{"formula": "Pb2S3", "sg": "R-3m", "xc": "r2SCAN+rVV10", "density [g/cm^3]": 6.943, "average nearest-neighbor distance [angstrom]": 2.762, "lattice parameter a [angstrom]": 4.022, "cell length c [angstrom]": 26.15, "mean distance between the lead site and the 6 closest atoms [angstrom]": 2.828}
{"formula": "LaCuOTe", "sg": "P4/nmm, no. 129", "case": "using the AcCuOTe cell parameters", "xc": "HISS", "calculated direct band gap [eV]": 2.780, "experimental value": "unstrained LaCuOTe (ZrCuSiAs type, P4/nmm): band gap 2.3 eV (direct)"}
{"formula": "calcium iron oxide (CaFeO3)", "sg": "Pm-3m, no. 221", "case": "using the BaFeO3 cell parameters", "xc": "HSE06", "total magnetic moment per atom [μ_B/atom]": 0.80}
{"formula": "RbScTe2", "sg": "R-3m", "xc": "PET-OMat-S (machine-learned potential)", "ΔEf [eV/atom]": -1.24}
{"formula": "SrVO2", "sg": "R-3m", "xc": "RPA@r2SCAN", "remark": "not the ground state", "ΔEf [eV/atom]": -2.39}
{"formula": "Ba2GaSbO6", "sg": "Fm-3m", "xc": "PBEsol", "remark": "without LO-TO splitting", "ω_max(Γ) [1/cm]": 710}
{"formula": "intermetallic Sc6AlSn", "sg": "P4/mmm, no. 123", "xc": "HSE06", "calculated bandgap energy [eV]": 0.00}
{"formula": "monoclinic AlNbO4", "case": "+2% biaxial strain in (001), no Poisson relaxation", "xc": "PBEsol", "calculated bandgap energy [eV]": 3.52}
{"formula": "FrTl2NbSeS3", "sg": "Cm", "xc": "PBEsol", "volume [Å^3/atom]": 31.6}
{"formula": "cadmium mercury beryllium sulfide (CdHgBe4S6)", "sg": "P3m1, no. 156", "xc": "r2SCAN", "remark": "without LO-TO splitting", "ω_max(Γ) [1/cm]": 651}
{"formula": "intermetallic MgZrPtAg", "sg": "F-43m, no. 216", "xc": "PBEsol", "density of states within about 0.2 eV of the Fermi energy [states/eV per atom]": 0.686, "average Fermi velocity [10⁵ m/s]": 4.221, "shear modulus (VRH average) [GPa]": 37.86, "E_Hill [GPa]": 103.8, "elastic stiffness coefficient c11 [GPa]": 164.2, "elastic stiffness coefficient c12 [GPa]": 118.3}
{"formula": "intermetallic ZrAuIn", "sg": "P63mc, no. 186", "xc": "PET-OMat-S (machine-learned potential)", "remark": "without LO-TO splitting", "ω_max(Γ) [1/cm]": 176}